Computed values

## heterobilayer with HfS2 on top of polar CuGaP2Se6, √3×√3 supercell stacked on 1×1 with a 30° rotation, lattice mismatch taken up by the polar layer, whose dipole points towards the HfS2 on its side with Cu
r²SCAN+rVV10 results
remark: not checked against measurements
valence band offset (HfS2's edge minus the polar layer's): -1.086 eV
valence band edge of HfS2 relative to the vacuum below the polar layer: -6.997 eV
conduction band offset (HfS2's edge minus the polar layer's): -0.774 eV
conduction band edge of HfS2 relative to the vacuum below the polar layer: -5.375 eV